- Cs<sub>3</sub>Eu<sub>2</sub>I<sub>2</sub>Br<sub>5</sub> (I4/mmm): r2SCAN+rVV10 electron density-of-states effective mass 0.65 mₑ, electron effective density of states (Nc) at 300 K 1.3e+19 cm⁻³, ΔE to next CB (same spin) 0.07 eV, energy offset to the CBM of the other spin channel 0.19 eV, hole effective mass 22 mₑ, m<sub>dh</sub>* 13 mₑ
- CoTa<sub>2</sub>O<sub>6</sub> (P321): r2SCAN+U electron density-of-states effective mass 6.2 mₑ, electron effective density of states (Nc) at 300 K 3.9e+20 cm⁻³, ΔE to next CB (same spin) 0.05 eV, energy offset to the CBM of the other spin channel 0.01 eV, hole effective mass 9.5 mₑ, m<sub>dh</sub>* 9.6 mₑ
- CsZnAuS<sub>2</sub> (Cmme): r2SCAN+rVV10 electron density-of-states effective mass 0.61 mₑ, electron effective density of states (Nc) at 300 K 1.2e+19 cm⁻³, spacing of the two lowest CBs 0.00 eV, hole effective mass 0.53 mₑ, m<sub>dh</sub>* 2.4 mₑ, N<sub>V</sub> (300 K) 9.5e+19 cm⁻³
- Ti<sub>2</sub>GeO<sub>6</sub> (P4<sub>2</sub>/mnm): r2SCAN meta-GGA electron density-of-states effective mass 1.7 mₑ, electron effective density of states (Nc) at 300 K 5.8e+19 cm⁻³, spacing of the two lowest CBs 0.70 eV, hole effective mass 1.8 mₑ, m<sub>dh</sub>* 1.8 mₑ, N<sub>V</sub> (300 K) 6.2e+19 cm⁻³
- La2GeBr2 (P-3m1): r2SCAN+rVV10 electron density-of-states effective mass 1.2 mₑ, electron effective density of states (Nc) at 300 K 3.2e+19 cm⁻³, spacing of the two lowest CBs 1.69 eV, hole effective mass 1.8 mₑ, m<sub>dh</sub>* 5.6 mₑ, N<sub>V</sub> (300 K) 3.3e+20 cm⁻³
- LiBaAlF6 (P21/c): r2SCAN meta-GGA electron density-of-states effective mass 0.58 mₑ, electron effective density of states (Nc) at 300 K 1.1e+19 cm⁻³, spacing of the two lowest CBs 0.80 eV, hole effective mass 38 mₑ, m<sub>dh</sub>* 26 mₑ, N<sub>V</sub> (300 K) 3.4e+21 cm⁻³
- La3FeGaS7 (P63): r2SCAN meta-GGA electron density-of-states effective mass 7.7 mₑ, electron effective density of states (Nc) at 300 K 5.3e+20 cm⁻³, ΔE to next CB (same spin) 0.17 eV, hole effective mass 4.6 mₑ, m<sub>dh</sub>* 5.6 mₑ, N<sub>V</sub> (300 K) 3.3e+20 cm⁻³
- Ba<sub>2</sub>PtO<sub>3</sub> (Immm): r2SCAN meta-GGA electron density-of-states effective mass 1.7 mₑ, electron effective density of states (Nc) at 300 K 5.3e+19 cm⁻³, spacing of the two lowest CBs 1.84 eV, hole effective mass 1.7 mₑ, m<sub>dh</sub>* 3.5 mₑ, N<sub>V</sub> (300 K) 1.6e+20 cm⁻³
- C<sub>10</sub>H<sub>9</sub>ClN<sub>2</sub>O<sub>4</sub> (P2<sub>1</sub>): r2SCAN+rVV10 electron density-of-states effective mass 16 mₑ, electron effective density of states (Nc) at 300 K 1.7e+21 cm⁻³, spacing of the two lowest CBs 0.00 eV, hole effective mass 7.5 mₑ, m<sub>dh</sub>* 16 mₑ, N<sub>V</sub> (300 K) 1.6e+21 cm⁻³
- K<sub>2</sub>Zr<sub>3</sub>OF<sub>12</sub> (R-3m): r2SCAN meta-GGA electron density-of-states effective mass 29 mₑ, electron effective density of states (Nc) at 300 K 3.8e+21 cm⁻³, spacing of the two lowest CBs 0.00 eV, hole effective mass 45 mₑ, m<sub>dh</sub>* 22 mₑ, N<sub>V</sub> (300 K) 2.6e+21 cm⁻³
- PbMnCl<sub>4</sub> (I4<sub>1</sub>/amd): r2SCAN+U+rVV10 electron density-of-states effective mass 1.6 mₑ, electron effective density of states (Nc) at 300 K 5.2e+19 cm⁻³, ΔE to next CB (same spin) 0.05 eV, hole effective mass 2.0 mₑ, m<sub>dh</sub>* 6.0 mₑ, N<sub>V</sub> (300 K) 3.7e+20 cm⁻³
- Ag<sub>3</sub>InAl<sub>2</sub>Se<sub>6</sub> (I-4): r2SCAN+rVV10 electron density-of-states effective mass 0.15 mₑ, electron effective density of states (Nc) at 300 K 1.4e+18 cm⁻³, spacing of the two lowest CBs 1.22 eV, hole effective mass 1.2 mₑ, m<sub>dh</sub>* 1.5 mₑ, N<sub>V</sub> (300 K) 4.5e+19 cm⁻³
- Fr2AgBiCl6 (Fm-3m): r2SCAN+rVV10 electron density-of-states effective mass 0.98 mₑ, electron effective density of states (Nc) at 300 K 2.4e+19 cm⁻³, spacing of the two lowest CBs 1.72 eV, hole effective mass 0.47 mₑ, m<sub>dh</sub>* 1.2 mₑ, N<sub>V</sub> (300 K) 3.3e+19 cm⁻³
- Tl<sub>2</sub>SrV<sub>2</sub>O<sub>7</sub> (R32): r2SCAN meta-GGA electron density-of-states effective mass 10 mₑ, electron effective density of states (Nc) at 300 K 8.5e+20 cm⁻³, spacing of the two lowest CBs 0.00 eV, hole effective mass 1.1 mₑ, m<sub>dh</sub>* 1.7 mₑ, N<sub>V</sub> (300 K) 5.5e+19 cm⁻³
- beta-CsSnI<sub>3</sub>: r2SCAN+rVV10 electron density-of-states effective mass 0.33 mₑ, electron effective density of states (Nc) at 300 K 4.7e+18 cm⁻³, spacing of the two lowest CBs 0.19 eV, hole effective mass 0.079 mₑ, m<sub>dh</sub>* 0.074 mₑ, N<sub>V</sub> (300 K) 5e+17 cm⁻³
- CsHgRhF<sub>6</sub> (P312): r2SCAN meta-GGA electron density-of-states effective mass 1.1 mₑ, electron effective density of states (Nc) at 300 K 3e+19 cm⁻³, spacing of the two lowest CBs 0.85 eV, m<sub>dh</sub>* 44 mₑ, N<sub>V</sub> (300 K) 7.3e+21 cm⁻³, energy separation between the two highest valence bands 0.00 eV
- TlCaP<sub>3</sub>O<sub>9</sub> (P-6c2): r2SCAN meta-GGA electron density-of-states effective mass 0.94 mₑ, electron effective density of states (Nc) at 300 K 2.3e+19 cm⁻³, spacing of the two lowest CBs 0.97 eV, hole effective mass 1.7 mₑ, m<sub>dh</sub>* 2.5 mₑ, N<sub>V</sub> (300 K) 1e+20 cm⁻³
- Fe<sub>2</sub>(OH)<sub>3</sub>Cl (C2/m): r2SCAN+U electron density-of-states effective mass 0.39 mₑ, electron effective density of states (Nc) at 300 K 6.1e+18 cm⁻³, ΔE to next CB (same spin) 0.33 eV, energy offset to the CBM of the other spin channel 0.01 eV, hole effective mass 18 mₑ, m<sub>dh</sub>* 12 mₑ
- Cs<sub>2</sub>PaUSe<sub>6</sub> (Fm-3m): r2SCAN+rVV10 electron density-of-states effective mass 2.9 mₑ, electron effective density of states (Nc) at 300 K 1.2e+20 cm⁻³, ΔE to next CB (same spin) 0.02 eV, hole effective mass 0.50 mₑ, m<sub>dh</sub>* 2.4 mₑ, N<sub>V</sub> (300 K) 9.6e+19 cm⁻³
- YAsS<sub>3</sub> (Ama2): r2SCAN+rVV10 electron density-of-states effective mass 0.56 mₑ, electron effective density of states (Nc) at 300 K 1e+19 cm⁻³, spacing of the two lowest CBs 0.12 eV, hole effective mass 0.62 mₑ, m<sub>dh</sub>* 0.61 mₑ, N<sub>V</sub> (300 K) 1.2e+19 cm⁻³
- CeMg<sub>4</sub>N<sub>4</sub> (C2/m): r2SCAN meta-GGA electron density-of-states effective mass 7.2 mₑ, electron effective density of states (Nc) at 300 K 4.9e+20 cm⁻³, spacing of the two lowest CBs 0.05 eV, hole effective mass 2.9 mₑ, m<sub>dh</sub>* 8.2 mₑ, N<sub>V</sub> (300 K) 5.9e+20 cm⁻³
- Mg<sub>2</sub>MnSe<sub>3</sub> (Imm2): r2SCAN+rVV10 electron density-of-states effective mass 0.60 mₑ, electron effective density of states (Nc) at 300 K 1.2e+19 cm⁻³, ΔE to next CB (same spin) 0.13 eV, hole effective mass 2.4 mₑ, m<sub>dh</sub>* 3.2 mₑ, N<sub>V</sub> (300 K) 1.5e+20 cm⁻³
- CsKAuP (P2<sub>1</sub>/m): r2SCAN+rVV10 electron density-of-states effective mass 0.42 mₑ, electron effective density of states (Nc) at 300 K 6.9e+18 cm⁻³, spacing of the two lowest CBs 0.71 eV, hole effective mass 2.8 mₑ, m<sub>dh</sub>* 4.3 mₑ, N<sub>V</sub> (300 K) 2.2e+20 cm⁻³
- RbEuPO4 (Pnma): r2SCAN meta-GGA electron density-of-states effective mass 0.29 mₑ, electron effective density of states (Nc) at 300 K 4e+18 cm⁻³, ΔE to next CB (same spin) 0.85 eV, energy offset to the CBM of the other spin channel 0.39 eV, m<sub>dh</sub>* 47 mₑ, N<sub>V</sub> (300 K) 8.2e+21 cm⁻³